## amorphous HfO2 with 6.7 OH per nm², reaction O-H* + MoO2Cl2 → O-MoO2Cl* + HCl (first ligand exchange), 1.19 nm² cell
ωB97M-V//r2SCAN+rVV10 results
remark: r2SCAN+rVV10 missed its lab check on barriers; one patch of a glass that a learned potential made; other bonds change too; the path ends above the lowest product, and the step's own rise may be far lower; the saddle may be that of another motion
overall energy barrier including desorption (largest rise from any state to a later one): 1.32 eV

## sulfur diffusion from below toward the Ti(0001) surface, 1.9 S atoms/nm², from its most stable site up to 2.15 Å deep to that on the surface
BEEF-vdW on rescaled rev-vdW-DF2 geometries results
remark: not checked against measurements; magnetic, but relaxed without spin; a whole plane shifted sideways, so it may depend on the slab's size
E$_a$ (overall, without ZPE): 0.18 eV

## β-phase Ga$_2$O$_3$(010) surface after hydroxylation, with areal densities of 5.8 nm⁻² for terminal OH and 5.8 nm⁻² for bridging OH, reaction O-GaEt2* + OH → O-GaEt(OH)* + Et (ligand's substitution by a radical; following O-H* + GaEt3 → O-GaEt2* + C2H6; the grafted Ga is bonded to one O and one OH of the surface), 1.37 nm² cell
ωB97M-V//r2SCAN+rVV10 results
remark: not checked against measurements; no saddle was found; the path ends above the lowest product, and the step's own rise may be far lower
overall energy barrier including desorption (largest rise from any state to a later one): 0.36 eV

## 4H-SiC(0001) with a single hydrogen atom chemisorbed on each first-layer Si atom, etch step (*C)3Si• + ClF3(g) → (*C)3SiF + ClF2(g) (the dangling bond taking F from ClF3), 0.98 nm² cell
HSE06-D3(BJ)//r2SCAN+rVV10 with a CCSD(T) cluster correction results
remark: this method missed its lab check on barriers; a state is metallic, and so sensitive to the k-mesh; a structure isn't fully relaxed; its electronic state is in doubt; no saddle was found; on the hexagonally stacked one of this polytype's two terraces; semilocal DFT tends to lower or remove radicals' barriers
overall energy barrier (largest increase from any state to a subsequent one, including desorption): 0.07 eV

## fluorinated wurtzite ZnO (10$\bar{1}$0) surface with an F coverage of 11.9 nm⁻², ligand transfer F* + Sn(CH3)4 → CH3* + SnF(CH3)3, which hands CH3 to a top Zn atom (originally bonded to 4 F and 1 O), 1.34 nm² cell
HSE06-D3(BJ)//r2SCAN+rVV10 results
remark: r2SCAN+rVV10 missed its lab check on barriers; a more strongly bound state lies off this path; the surface is metastable, as it has a lower form
overall barrier including desorption (largest rise from any state to a later one): 1.05 eV

## S in-diffusion at γ-TiAl(110) with Al termination, indices of the four-atom cell, 1.5 S atoms/nm², from its most stable site on the surface to that up to 2.15 Å deep
RPBE on rescaled rev-vdW-DF2 geometries results
remark: not checked against measurements; the saddle leads to a state with a displaced host atom
E$_a$ (overall, without ZPE): 3.05 eV

## F in-diffusion at Si-terminated tetragonal MoSi$_2$(112), the most weakly bound atom of an adsorbed layer of 4.8 F atoms/nm² (4 per cell), with the others left on the surface, from its most stable site on the surface to that up to 2.15 Å deep
r2SCAN+rVV10 on rescaled rev-vdW-DF2 geometries results
remark: not checked against measurements; the highest saddle may be that of a move along the surface; the saddle leads to a state with a displaced host atom
E$_a$ (overall, without ZPE): 5.07 eV

## H migration toward the Al-terminated (100) face of NiAl from below, the most weakly bound atom of an adsorbed layer of 10.6 H atoms/nm² (7 per cell), with the others left on the surface, from its most stable site up to 2.15 Å deep to that on the surface
BEEF-vdW on rescaled rev-vdW-DF2 geometries results
remark: not checked against measurements
E$_a$ (overall, without ZPE): 0.07 eV